PBEsol+D3 predicts that GaAl3PSbAs2 (Pm) (remark: doubtful: it includes the strain energy of another functional's geometry) has an energy of mixing from GaAl3PAs3 and GaAl3PSb3 in the Pm structure of 21.16 meV/atom.